Calculated properties

With r2SCAN, we obtain for Sc<sub>3</sub>PdAl<sub>2</sub> (P4/mmm, tetragonal) a N(E<sub>F</sub>) of 0.41 per eV per atom. With r²SCAN+rVV10, we obtain for InSn2Bi (I4/mmm) a N(E<sub>F</sub>) of 0.59 per eV per atom. Calculations on EuPt<sub>4</sub>Hg (F-43m, cubic) with r2SCAN yield a N(E<sub>F</sub>) of 0.87 per eV per atom. Calculations on MgTiRhPt (F-43m, cubic) with r2SCAN yield a N(E<sub>F</sub>) of 0.74 per eV per atom. With r2SCAN, we obtain for Zr<sub>2</sub>TiNi<sub>3</sub>PdAs<sub>4</sub> (Pm, monoclinic) a N(E<sub>F</sub>) of 0.17 per eV per atom. With r2SCAN, we obtain for Sr<sub>2</sub>Zn<sub>15</sub>Ga<sub>2</sub> (R-3m, rhombohedral) a N(E<sub>F</sub>) of 0.18 per eV per atom. Calculations on Y<sub>2</sub>Cu<sub>3</sub>Si (Pmm2, orthorhombic) with r2SCAN yield a N(E<sub>F</sub>) of 0.58 per eV per atom. With r²SCAN+rVV10, we obtain for LaYScTe<sub>3</sub> (P2<sub>1</sub>/m, monoclinic) a N(E<sub>F</sub>) of 0.44 per eV per atom. Calculations on AcFeCoB<sub>2</sub> (I-4m2, tetragonal) with r2SCAN yield a N(E<sub>F</sub>) of 0.39 per eV per atom. Calculations on Ag2NbF8 (C2/m) with r²SCAN+rVV10 yield a N(E<sub>F</sub>) of 0.11 per eV per atom. Calculations on La<sub>6</sub>FeGe<sub>2</sub> (P-62m, hexagonal) with r2SCAN yield a N(E<sub>F</sub>) of 0.75 per eV per atom. Calculations on Y<sub>2</sub>Au<sub>2</sub>Pb (P4<sub>2</sub>/mnm, tetragonal) with r2SCAN yield a N(E<sub>F</sub>) of 0.28 per eV per atom. With r2SCAN, we obtain for Ni2ZnP2 (C2/m) a N(E<sub>F</sub>) of 0.40 per eV per atom. With r2SCAN, we obtain for CrCo<sub>4</sub>Al<sub>5</sub> (P4/mmm, tetragonal) a N(E<sub>F</sub>) of 0.25 per eV per atom. Calculations on BaAgGa<sub>2</sub>Al (I-4m2, tetragonal) with r2SCAN yield a N(E<sub>F</sub>) of 0.37 per eV per atom. Calculations on YScGa3 (Cmcm) with r2SCAN yield a N(E<sub>F</sub>) of 0.44 per eV per atom.